Calculated properties

A (001) slab of monoclinic Ir₈Rh₂Co (C2/m, No. 12) (thickness t = 11.6 Å) was studied in BLYP, where its net magnetization equals 0.16 Bohr magnetons per atom.

Sc2Rh5B2Si (P4/mbm) was studied in PBEsol, where its electronic DOS in a window of about ±0.4 eV centered on the Fermi energy equals 0.271 states/eV per atom.

A (110) slab of tetragonal Hf₄CoAg (P4/mmm, No. 123) (thickness t = 6.7 Å) was studied in mBEEF, where its electronic DOS in a window of about ±0.2 eV centered on the Fermi energy equals 1.050 states/eV per atom, its spin polarisation near the Fermi level equals 10.62 % and its max. atomic spin moment m_s equals 1.424 Bohr magnetons.

orthorhombic Ti₆CrIr₅ (Cmmm, No. 65) was studied in HSE06, where its calculated E_gap equals 0.00 eV.

Within r2SCAN, the Ga_Sn defect (site 2 of 3) in orthorhombic MgLa₂Sn₈ (Cmmm, No. 65) (substitution level 1/24) is found to have a ΔE_sub of 0.14 eV.

A (110) slab of cubic ScPtNiSn (F4̄3m, No. 216) (thickness t = 4.5 Å) was studied in r2SCAN+rVV10, where its specific surface energy equals 1.39 J/m2.

monoclinic CoCu₅Al₄ (C2/m, No. 12) was studied in r2SCAN, where its a-axis lattice constant equals 11.87 angstrom, its length of lattice vector b equals 4.030 angstrom and its unit-cell parameter c equals 6.808 angstrom.

A slab model of the (110) surface of gallium monoxide (ca. 9 Å thick, outermost gallium exchanged for indium) was studied in N12, where its work function equals 4.48 eV.

The neutral V_Ga defect (site 1 of 2) in trigonal InGa₂AlP₄ (P3m1, No. 156) (32-atom simulation cell) was studied in HSE12s (remark: doubtful: the moment doesn't fit the electron count, so bands are partly filled on this k-mesh), where its calculated largest gap near E_F equals 0.837 eV, its calculated energy gap between occupied and unoccupied states equals 0.000 eV, its total spin moment per cell equals 2 Bohr magnetons and its max. atomic spin moment m_s equals 0.259 Bohr magnetons.

Within HSE06, monoclinic MnFeB₈ (P2/m, No. 10) is found to have an electronic DOS in a window of about ±0.4 eV centered on the Fermi energy of 0.113 states/eV per atom, a spin polarisation near the Fermi level of -27.46 %, a Hill shear modulus of 255.6 GPa, a Hill-averaged Young's modulus of 593.5 GPa, a maximum zone-centre vibrational frequency of the computational cell of 983.7 1/cm and a max. atomic spin moment m_s of 0.858 Bohr magnetons.

Within HSE06, the neutral Tl_Os defect in rhombohedral OsTlO₃ (R3̄, No. 148) (40-atom simulation cell) is found to have a total spin moment per cell of 1 Bohr magnetons and a max. atomic spin moment m_s of 1.509 Bohr magnetons.

Within SCAN+rVV10, a (0001) slab of hexagonal Pd₃Ni (P6₃/mmc, No. 194) (thickness t = 8.8 Å) is found to have a work function of 5.03 eV.